formula; symmetry; case; functional; remark; phonon mean-free-path threshold below which 50% of heat conduction occurs [nm]
indium gallium zinc oxide (ZnInGaO4); R3m; V_O, RTA at 300 K, ordered model, O site with 1 Zn and 3 In neighbors, q = +2, defect density 1e20 cm⁻³, without phonon-carrier scattering; PBEsol (partly with r²SCAN force constants) + T-matrix and Boltzmann transport; "the same calculation in r2SCAN missed its lab check on dopants that give free carriers; the defect's scattering is probably a little low; the real, disordered material conducts heat much less well; a lower structure may have been missed; this charge state may not be the stable one"; 200